compound; system; functional; remark; Ag contribution to the valence band maximum; O contribution to the valence band maximum; Ta contribution to the conduction band minimum
perovskite compound AgTaO₃; R-3c structure at its equilibrium lattice parameters; r²SCAN+rVV10; not checked against measurements; 0.63; 0.36; 0.97